DFT results

A Lu dopant on a U site in cubic Laves phase uranium dialuminide (1-in-8 replacement) was studied in DFT-LDA, where its average DOS within approximately ±0.4 eV of the Fermi level equals 1.788 states/eV per atom, its spin polarization near the Fermi level equals 36.14 %, its total spin magnetic moment of the cell equals 13.94 Bohr magnetons and its largest local spin magnetic moment μ_spin equals 1.712 Bohr magnetons.
An In dopant on an Al site (next to 6 Al, 3 Co, 2 Ni and 3 Rh) in trigonal Al3NiCoRh (No. 156) (x_In = 5.56%) was studied in DFT-LDA (remark: doubtful), where its total spin magnetic moment of the cell equals 0.005 Bohr magnetons.
A neutral H interstitial in tetragonal Hf4MgN5 (No. 87) (30 atoms per supercell) was studied in revTPSS, where its average DOS within approximately ±0.4 eV of the Fermi level equals 0.197 states/eV per atom.
Within r²SCAN, a Na dopant on a Hf site in hexagonal TiHfAsP (No. 187) (1-in-8 replacement) is found to have an average DOS within approximately ±0.4 eV of the Fermi level of 0.407 states/eV per atom.
rhombohedral BiPt4Sb3As4 (No. 146) was studied in DFT-LDA, where its average DOS within approximately ±0.4 eV of the Fermi level equals 0.148 states/eV per atom and its mixing enthalpy with respect to P213 PtSbAs and P213 PtBiAs equals 5.405 meV/atom.
The (010) surface of AgSnCrSe3 (Cmcm) (7.2 Å film) was studied in r²SCAN, where its VBM depth below vacuum equals 5.06 eV.
Within HSE12s+SOC, a slab cut parallel to the (100) plane of TiGeO4 (approximately 9 Å thick, indexed in the unit cell of the ordered structure) is found to have a VBM depth below vacuum of 8.35 eV.
Within optPBE-vdW, a (001) slab of orthorhombic AuPd4 (No. 71) (20.8 Å thick film) is found to have a work function φ of 5.19 eV.
Within r2SCAN-L, a Te dopant on a Cu site in infinite-layer CuSrO2 (1-in-8 replacement) (remark: doubtful: the average over energy may be far from the value at the Fermi level itself, and can even change the other way) is found to have an average DOS within approximately ±0.4 eV of the Fermi level of 0.155 states/eV per atom.
Zn2Cd4S5Se (P1) was studied in r2SCAN+D3(BJ)-ATM, where its orientationally averaged effective hole mass (harmonic average) equals 0.354 m0 and its mixing enthalpy with respect to C222 Zn6S5Se and C222 Cd6S5Se equals 7.067 meV/atom.
A (110) slab of cubic AgScCs2F6 (No. 225) (9.5 Å thick film) was studied in HSE, where its computed band-gap energy equals 4.60 eV.
cubic In4IrCo3Fe4Ti4 (No. 215) was studied in r²SCAN, where its average DOS within approximately ±0.4 eV of the Fermi level equals 0.399 states/eV per atom and its mixing enthalpy with respect to F-43m TiFeIrIn and F-43m TiFeCoIn equals 4.774 meV/atom.
The (010) surface of CuBSSe (Cc) (14.4 Å film) was studied in PBEsol+D3(BJ), where its VBM depth below vacuum equals 5.25 eV.
orthorhombic La2TeS2 (No. 70) was studied in GGA-PBEsol, where its mean atomic volume equals 33.6 A^3/atom.
A neutral Se vacancy (site 4 of 6) in triclinic Ga2BaSiSe6 (No. 1) (30 atoms per supercell) was studied in LC-ωPBE, where its computed widest band gap in the vicinity of the Fermi level equals 7.818 eV and its computed energy gap between occupied and unoccupied states equals 7.818 eV. When undoped Ga2BaSiSe6 (trigonal, R3) is measured, the band gap is 2.88 eV.
The neutral Np self-interstitial in tetragonal neptunium diarsenide (NpAs2) (No. 129) (24 atoms per supercell) was studied in TM (remark: doubtful), where its total spin magnetic moment of the cell equals 25.5 Bohr magnetons.